| Compound | Symmetry | System | Method | Remark | Result | experiment |
|---|---|---|---|---|---|---|
| Th2SiS | I41/amd | - | DFT-r2SCAN | - | net spin moment 0.00 μB per atom | - |
| Hf3AlN | Cmcm | - | r2SCAN, harmonic | - | highest frequency in the r²SCAN phonon dispersion 531 cm⁻¹; lowest cell-doubling phonon frequency (r2SCAN, negative if imaginary) 54 cm⁻¹; r2SCAN upper-to-lower edge frequency ratio of the lowest phonon band gap (1 if no gap) 1.405 | - |
| K2Pd3Se4 | Fddd | - | r2SCAN+rVV10 | - | lattice thermal conductivity along the a axis at 300 K from the Boltzmann transport equation with r2SCAN 1.48 W/(m·K); component of the lattice thermal conductivity tensor along b at 300 K (DFT-r2SCAN, BTE) 1.50 W/(m·K); r2SCAN BTE lattice thermal conductivity along c at 300 K 0.44 W/(m·K); mean free path above which phonons carry half of the heat at 300 K (Boltzmann transport, r²SCAN) 11.3 nm; isotope-pure κ_ph at T = 300 K, averaged over directions (BTE, r2SCAN) 1.15 W/(m·K); r2SCAN BTE 4ph share of heat-carrying phonon scattering at T = 300 K 15.5 % | - |
| Pd4Zn9 | I-42m | - | DFT-r2SCAN | - | cell volume per atom 14.3 Å³/atom | - |
| SrSnI4 | C2/m | - | Boltzmann equation in r2SCAN+rVV10 | relaxed again to an a axis 7% shorter than its try's | off-diagonal share of the lattice thermal conductivity at 300 K from r2SCAN Boltzmann transport 12.60 %; κ_L,max/κ_L,min at 300 K (r2SCAN, BTE) 2.95; smallest principal value of the lattice thermal conductivity tensor at 300 K from the Boltzmann transport equation with r²SCAN 0.32 W/(m·K); average phonon linewidth-to-frequency ratio at 300 K from the Boltzmann transport equation with r2SCAN 5.51 %; Tr(κ_L)/3 at 300 K from DFT (r2SCAN) and the Boltzmann transport equation 0.68 W/(m·K) | - |
| α-Fe2O3 | R-3c | - | derived from displacements and Berry phases for the dielectric response (r2SCAN+U) | - | ω_min of the polar optical modes 234 cm⁻¹ | - |
| NbAsO5 | C2/c | - | r2SCAN+rVV10 | - | bulk modulus B 252 GPa | - |
| Ti4Ga2CN | P-3m1 | - | DFT-r2SCAN | - | G 117 GPa; Young's modulus 282 GPa | - |
| Sc3SbTe2 | R-3m | spin-orbit: if heavy | the bands' velocities (r2SCAN, with PBEsol's spin-orbit correction) | - | unscreened plasma frequency ω_p from the r²SCAN functional 3.17 eV | - |
| Mg2CdTe3 | Cc | gap: HSE06, wavelength: 589, thickness: 30 | an independent-particle absorption spectrum (r2SCAN, shifted to HSE06's gap) | - | theoretical absorption onset relative to the band gap 0.04 eV; RI at 589 nm 2.58; birefringence (λ = 589 nm) 0.011 | - |
| orthorhombic GeS | Pnma | - | HSE06+D3 | - | maximum phonon frequency ω_max at Γ (HSE06, no NAC) 345 cm⁻¹; relative contribution of the most intense peak to the total infrared intensity at the HSE06 level 38 %; integrated molar absorption coefficient of the strongest IR line at the HSE06 level 407 km/mol per formula unit; HSE06 total integrated infrared absorption intensity per unit volume 25.29 km/mol per Å³; wavenumber of the most intense infrared band calculated with HSE06 223 cm⁻¹ | - |
| Zr2CS MAX phase | - | - | r2SCAN with the coupling to phonons | - | Sommerfeld coefficient γ (r2SCAN, SOC-corrected where applicable) 1.81 mJ/(mol K²) | - |
| Aurivillius-phase CaBi2Nb2O9 | - | - | r2SCAN+rVV10 | - | G 60 GPa; Young's modulus 144 GPa | - |
| HoCo2Ge2 | I4/mmm | - | DFT-r2SCAN | - | E_form -0.56 eV atom⁻¹ | - |
| HfPd15Sn4 | P4/mmm | - | r2SCAN+rVV10 | - | G 72 GPa; Young's modulus 190 GPa | - |
| Ba2SrSb2 | P2_1/c | (011) slab | r2SCAN+rVV10 | - | IP 3.51 eV | - |
| ZrSnTe | P4/nmm | - | r2SCAN+rVV10 | - | ρ 7.71 g/cm3; energy above the convex hull of competing phases -51 meV per atom; cohesive energy 4.81 eV atom⁻¹; density of states at the Fermi level 0.22 per eV per atom | density = 7.826 g/cm³ (tetragonal, calculated from X-ray cell) |
| CaNiIn2 | Cmcm | (170) slab, no spin | r2SCAN+rVV10 | - | surface energy 1.03 J m⁻² | - |
| Bi4Te5S | R-3m | - | DFT-r2SCAN | - | optical dielectric constant 20.65 | - |
| CaIr2P2 | P3_221 | - | DFT-r2SCAN | - | ρ 9.06 g/cm3; energy above the convex hull of competing phases -28 meV per atom; cohesive energy 5.65 eV atom⁻¹ | - |
| Pr2Rh2Cu | Cmce | (011) surface | DFT-r2SCAN | - | surface energy 1.29 J m⁻² | - |
| CuAlSeS | Cc | - | DFT-r2SCAN | - | lattice thermal conductivity along the a axis at 300 K from the Boltzmann transport equation with r2SCAN 5.99 W/(m·K); component of the lattice thermal conductivity tensor along b at 300 K (DFT-r2SCAN, BTE) 5.45 W/(m·K); r2SCAN BTE lattice thermal conductivity along c at 300 K 6.26 W/(m·K); mean free path above which phonons carry half of the heat at 300 K (Boltzmann transport, r²SCAN) 180.2 nm; isotope-pure κ_ph at T = 300 K, averaged over directions (BTE, r2SCAN) 6.00 W/(m·K); r2SCAN BTE 4ph share of heat-carrying phonon scattering at T = 300 K 11.8 % | - |
| Cs2CuNbTe4 | Fddd | - | DFT-HSE06 | - | theoretical bandgap 1.85 eV | - |
| CuInTeS | Cc | - | DFT-HSE06 | - | theoretical direct gap E_g^dir 1.11 eV; ρ 5.46 g/cm3; energy above the convex hull of competing phases 27 meV per atom | - |